- gas-phase reaction AlH2(EtCp) → AlH2(CH3) + cyclo[C(CH2)CHCHCHCH]: rev-vdW-DF2//PBE0-D3(BJ) (remark: the same calculation in ωB97M-V missed its lab check on main-group barriers; a bond opens before this saddle, over an unknown barrier) ΔH‡_298 (single step) 169.9 kJ/mol
- gas-phase dissociation InEt2Cl → InEtCl + C2H5: CCSD(T)//ωB97X-D3(BJ) (remark: not checked against measurements) bond dissociation energy (BDE) at 0 K 2.43 eV
- rock-salt-structured MgO with Mg-site Ba substitution (1 in 16 f.u.), stress-free, space group Im-3m, pseudocubic axes a ≤ b ≤ c: GGA-PBEsol (remark: the same calculation in PBEsol on the r2SCAN+rVV10 structure missed its lab check) optical dielectric constant along the a axis 3.41, optical dielectric constant along the b axis 3.41, high-frequency relative permittivity parallel to the c axis 3.41
- bare Rh(111) slab, Zn atom (in C2H5Zn; bonded to C, and to 3 Rh of the surface) of the adsorbed product of the step ZnEt2 → ZnEt* + Et*, coverage 1.01 per nm²: r2SCAN+rVV10 (remark: the product may have lower forms) zinc–carbon bond length 1.96 Å, closest Zn–Rh contact distance to the surface 2.54 Å, maximum bond length r_max(Zn–Rh_surf) 2.59 Å, z coordinate relative to the highest non-hydrogen atom of the slab without adsorbate 2.1 Å
- aqueous-phase conversion of [Ti(OH)4(H2O)2] to [TiBr(OH)3(H2O)2] with uptake of Br⁻ and H⁺ and release of H2O: PBE0-D3(BJ)/SMD//B3LYP-D4 with no outer waters and a literature proton hydration energy (remark: not checked against measurements, and ωB97M-V/SMD's mean absolute error on binding constants is 8.1 log units) log10 equilibrium constant (25 °C) 9.1
- pristine Mo(110) compared with an amorphous Si3N4 surface carrying 4.3 NH2 and 4.3 NH groups per nm², initial uptake of tricarbonyl(cycloheptatriene)molybdenum after the inhibitor acetylacetone (enol) (100 Pa; a layer with a one-molecule gap in each cell wherever it stays), precursor at 10 Pa: transition-state theory on rev-vdW-DF2//r2SCAN+rVV10 (no better than guessing on published processes) (remark: this method missed its lab check on sticking probabilities; first steps on ideal surfaces, not a film's selectivity; one patch of a glass that a learned potential made; the limits are for a further step that takes 1 s or no time; the slab has a lower form; this approach missed its lab check on selectivity; uptake on Mo(110) is rough) lower limit of log10 of the uptake-rate ratio Mo(110)/Si3N4 at 150 °C 4.1, lower limit of log10 of the uptake-rate ratio Mo(110)/Si3N4 at 250 °C 0.4, lower limit of log10 of the uptake-rate ratio Mo(110)/Si3N4 at 350 °C -2.1, upper bound on log10 of the uptake-rate ratio, Mo(110) to Si3N4, at 150 °C 15.4, upper bound on log10 of the uptake-rate ratio, Mo(110) to Si3N4, at 250 °C 13.2, upper bound on log10 of the uptake-rate ratio, Mo(110) to Si3N4, at 350 °C 11.0
- amorphous 1:1:4 indium-gallium-zinc oxide, O atom (bonded to 3 In and 1 Ga; to 2 In, 1 Ga and 1 Zn without the defect; 3.10 Å from the defect) at an O vacancy holding one H (charge -1; as H on metal; the missing O was bonded to 1 In and 3 Zn; nearest metals Ga at 1.5 Å, In at 1.8 Å, Zn at 2.5 Å, Zn at 2.6 Å and Zn at 3.3 Å): r²SCAN (remark: such values missed their lab check; a learned potential made the glass; metals trap two of the electrons, and in HSE06 such forms are almost never as stable as charge +1) nuclear quadrupole coupling constant C_Q of ¹⁷O -3.78 MHz, EFG tensor asymmetry 0.87
- rock salt Al0.75Sc0.25N with B on 12.5% of the cation sites, stress-free, one quasi-random Al30Sc12B6N48 cell: r2SCAN+rVV10 (remark: not checked against measurements) lattice parameter a 4.189 Å
- free pair of neutral vanadium and platinum atoms, lowest electronic state found, relative to the separate atoms: scalar-relativistic MP2 (remark: not checked against measurements) pair interaction energy at an interatomic distance of 0.8 Å 400.9 eV, pair interaction energy at an interatomic distance of 0.9 Å 234.8 eV
- Si dangling bond back-bonded to two Si and one O near the Al2O3/Si(001) interface, 0.6 Å into the Si from interface 1, the upper (001) face of Si against Al2O3, total charge 0, reaction: Si-H → bare Si + H in a nearby bond: HISS (remark: one path at one site in one model; the same calculation in HSE06 missed its lab check) energy barrier from the initial state to the transition state 3.20 eV, activation energy of the reverse reaction 0.85 eV, energy of reaction (final minus initial state) 2.35 eV
- B-Nb2O5 in C2/c, P(O) defect, on the 4e site with 2 Nb neighbours at a mean 1.93 Å: r²SCAN QTAIM charge of the P atom with the defect in the +7 charge state 3.91 e, QTAIM charge of the P atom with the defect in the +5 charge state 2.41 e, QTAIM charge of the P atom with the defect in the -1 charge state -0.81 e
- amorphous In-Ga-Zn oxide (In:Ga:Zn = 4:2:3), Ga atom (bonded to 5 O; 3.77 Å from the defect) at an O vacancy holding one H (charge +1; as H on metal; the missing O was bonded to 3 In; nearest metals In at 2.1 Å, In at 2.2 Å, In at 2.4 Å, In at 3.1 Å and In at 3.2 Å): r²SCAN (remark: not checked against measurements; a learned potential made the glass; without the cell's charged background, about 0.2 eV higher per unit of positive charge; with the core hole its sign may differ) initial-state Ga 1s binding energy relative to the average for gallium in the defect-free film 0.12 eV, defect-induced initial-state shift in the Ga 1s binding energy of the same atom 0.04 eV
- hydroxylated m-HfO2(001) (7.6 bridging OH/nm²) after adsorption of 5.7 HCl/nm², 1.05 nm² cell: r2SCAN+rVV10 (remark: a rebuilt layer, which a real surface needn't reach) shift of the vacuum level from the unmodified surface, relative to the potential deep in the slab 1.80 eV
- OH-terminated amorphous SiO2 (4.1 OH nm⁻²), surface O atom (bonded to Si, and to Si of the adsorbate; 0.4 Å below the adsorbate-free surface's top heavy atom) beside the adsorbed product of the step O-SiCl3* + H2O → O-SiCl2(OH)* + HCl (earlier: SiCl4 binds at O-H and loses Cl as HCl), coverage 0.69 per nm²: r2SCAN+rVV10 (remark: one small patch, and a learned potential made the glass; the surface is metastable, as it has a lower form; the product may have lower forms) oxygen–silicon bond length 1.62 Å, length of the O-Si bond to the adsorbed species 1.62 Å
- W(110) (clean surface), reaction AlEt3 → C6H14Al* + H* (by C-H scission; AlEt3 = triethylaluminium) at a full inhibitor layer of (dimethylamino)trimethylsilane (bound by SiMe3(NMe2) → SiC5H14N* + ½ H2; 2.0 per nm²), 1.48 nm² cell, gas at 10 Pa: transition-state theory on optB88-vdW//r2SCAN+rVV10 (remark: not checked against measurements; from a constrained structure, not a true saddle; the top may be a constrained point on the way into the layer; with estimated vibrations) Arrhenius activation energy of the reaction from the adsorbed state at 250 °C 0.74 eV, log10 of the rate constant from the adsorbed state in s⁻¹ at 250 °C 4.9, decadic logarithm of the reverse reaction rate constant, k in s⁻¹, at 250 °C 4.5, decadic logarithm of the reaction probability per incident molecule at 250 °C -6.3
- gas-phase dissociation MoCl3(PMe3)2 → MoCl2(PMe3)2 + Cl: B2GP-PLYP-D3(BJ)//ωB97X-D3(BJ) (remark: not checked against measurements; a ground state's spin is unsure) bond dissociation energy (BDE) at 0 K 3.70 eV